DFT results

With DFT (r2SCAN), we obtain for the Sc-Hf-Fe compound Sc2HfFe9 (space group R-3m) a volume per atom of 14.1 Å³/atom. With DFT (r2SCAN), we obtain for the Y-Ni-Sn compound Y3Ni8Sn (space group R3m) a volume per atom of 14.7 Å³/atom. With DFT (r2SCAN), we obtain for LaIrSbO6 (space group P312) a volume per atom of 14.0 Å³/atom. With DFT (r2SCAN), we obtain for the Y-Ru-Al compound YRuAl5 (space group P4/mmm) a volume per atom of 18.1 Å³/atom. Calculations on La5Si3N9 (space group Cmce) with DFT (r2SCAN) yield a volume per atom of 14.4 Å³/atom. With r²SCAN+rVV10, we obtain for the potassium thallium silver bromide KTlAg2Br6 (space group R3) a volume per atom of 30.1 Å³/atom. Calculations on the lanthanum iridium germanide LaIr4Ge2 (space group P4_2/mnm) with DFT (r2SCAN) yield a volume per atom of 17.1 Å³/atom. With r²SCAN+rVV10, we obtain for Sr7PoBr12 (space group R-3) a volume per atom of 40.5 Å³/atom.